First-principles data

DFT (r2SCAN) run on Sc2Pd5Ge (Pbam) finished: average interband dielectric loss factor ε″ over the 800–2500 nm band = 28
DFT (r2SCAN) run on Zr2FeGe2 (C2/m) finished: magnetization M = 0.00 μB/atom
DFT (r2SCAN) run on Ti13Ge3 (Pmm2) finished: average QTAIM atomic volume of Ti = 14.7 Å^3, average QTAIM atomic volume of Ge = 23.9 Å^3
r2SCAN+rVV10 run on Ba2RhPtN (P4/mmm) finished: volume-normalized absorption cross section of a small nanosphere in water (400–700 nm) = 18 μm²/μm³, volume-normalized absorption cross section of a small nanosphere in water (700–1350 nm) = 5.3 μm²/μm³
DFT (r2SCAN) run on Ni2SbTe (Pbcm) finished: principal component of the electric field gradient at the antimony site = 9.99 ×10²¹ V/m², EFG asymmetry parameter η at the Sb site = 0.20, absolute value of eQV_zz/h at the antimony nucleus = 131 MHz, highest nuclear quadrupole resonance frequency of antimony = 39.0 MHz, principal component of the electric field gradient at the tellurium site = -1.52 ×10²¹ V/m², EFG asymmetry parameter η at the Te site = 0.23
DFT (r2SCAN) run on Ba2Pd3Sn4Bi (P-4m2), 119Sn Mössbauer parameters finished: site-averaged isomer shift δIS (CaSnO3 or SnO2 reference) = 2.11 mm/s
r2SCAN+rVV10 run on NaScGa2Cl6 (P21/c) finished: computed VBM–CBM gap = 3.10 eV
DFT (r2SCAN) run on Pd6PtZn5 (Immm) finished: average volume per atom = 14.2 Å^3/atom